DFT results

* Rh4CuAl5 (P4/mmm): r²SCAN colour CIELAB (L*) 77, colour CIELAB (a*) 0.00, colour CIELAB (b*) 8, colour CIELAB (C*) 8
* cubic AmPd₂ (#227): r²SCAN mean Bader charge (Am) 1.14 e, mean Bader charge (Pd) -0.57 e
* triclinic C₂O₆RbTl₂ (#2): r2SCAN+rVV10 volume 16.1 Å³ per atom
* tetragonal MgMn₄Rh₅ (#123): r²SCAN shear modulus 84.1 GPa, Young's modulus 216 GPa, Poisson ratio 0.28, density 8.99 g/cm³, hydrostatic bulk modulus 167 GPa, universal anisotropy index 0.21
* monoclinic Pt₄Rh₂V (#12): r²SCAN mean Bader charge (V) 1.38 e, mean Bader charge (Rh) -0.10 e, mean Bader charge (Pt) -0.30 e
* tetragonal Co₂GeZn₂ (#127): r²SCAN formation energy 0.05 eV per atom
* rhombohedral BiInO₃ (#148): r2SCAN shifted to the HSE06 gap onset of direct absorption at 1 per μm 3.12 eV, theoretical onset above band gap 0.27 eV, onset of direct absorption at 10 per μm 4.01 eV, direct absorption at 589 nm 0.00 per μm, efficiency of an ideal solar cell 0.5 μm thick by direct absorption 3.4 %
* cubic AuMn₃N (#221): r²SCAN magnetic moment 2.20 μB per atom
* monoclinic Ag₂CuSr₂ (#12): r²SCAN (remark: metallic, and in good metals electrons carry most of the heat) bulk over shear modulus 2.13, longitudinal sound speed 3.20 km/s, transverse sound speed 1.72 km/s, mean sound speed 1.92 km/s, Debye temperature 190 K, minimum lattice thermal conductivity 0.41 W/(m K)
* CoAg3Al6 (P3m1): r²SCAN theoretical band gap 0.00 eV
* monoclinic PRuSb (#14): r²SCAN quadrupole coupling size (Sb) 287 MHz, highest NQR line (Sb) 78.3 MHz, field gradient Vzz (P) -6.04 ×10²¹ V/m², field gradient's asymmetry (P) 0.77
* orthorhombic As₄Ca₃In₂ (#58): r2SCAN+rVV10 bulk modulus 51 GPa
* monoclinic N₄ScY₂Zr (#10): r²SCAN formation energy -2.02 eV per atom
* orthorhombic Cl₇Ga₃ (#33): r2SCAN+rVV10 mean Bader charge (Ga) 1.36 e, mean Bader charge (Cl) -0.58 e
* orthorhombic Ca₄Ge₃Pt (#25): r²SCAN bulk modulus 52 GPa
* CuFeBr3Cl (P1): r2SCAN+U+rVV10 magnetic moment 0.00 μB per atom
* monoclinic CeClO₃Ti (#12): r2SCAN+U electrons per atom (filled shells, Ce 5d) 1.2, band centre from the valence band top (filled shells, Ce 5d) -5.03 eV, electrons per atom (filled shells, Ce 4f) 1.2, band centre from the valence band top (filled shells, Ce 4f) -0.41 eV, electrons per atom (filled shells, Ti 3d) 1.9, band centre from the valence band top (filled shells, Ti 3d) -5.41 eV
* monoclinic O₁₂Pu₃Rb₂Zr (#8): r²SCAN volume 18.0 Å³ per atom
* RaEuTe2 (R-3m): r2SCAN+rVV10 magnetic moment 1.75 μB per atom
* orthorhombic AsCa₂Pd₈ (#38): r²SCAN (remark: metallic, and in good metals electrons carry most of the heat) bulk over shear modulus 3.11, longitudinal sound speed 4.48 km/s, transverse sound speed 2.13 km/s, mean sound speed 2.39 km/s, Debye temperature 270 K, minimum lattice thermal conductivity 0.70 W/(m K)
* orthorhombic In₂Pt₃Sn (#63): r²SCAN reflectance (450 nm) 44 %, reflectance (550 nm) 54 %, reflectance (633 nm) 62 %, reflectance (650 nm) 62 %
* monoclinic MgBr₂·6H₂O (#12): r2SCAN+rVV10 shifted to the HSE06 gap refractive index at 589 nm (along b) 1.57, refractive index at 589 nm (at 13° from c) 1.59, refractive index at 589 nm (at 16° from a) 1.61
* rhombohedral MoO₁₀Pu₄ (#166): r²SCAN magnetic moment 0.00 μB per atom
* Ta2FeRh9 (P4/mmm): r²SCAN electrons per atom (filled shells, Ta 5d) 3.7, band centre from the Fermi level (filled shells, Ta 5d) -3.32 eV, electrons per atom (filled shells, Fe 3d) 6.4, band centre from the Fermi level (filled shells, Fe 3d) -3.71 eV, electrons per atom (filled shells, Rh 4d) 8.2, band centre from the Fermi level (filled shells, Rh 4d) -2.96 eV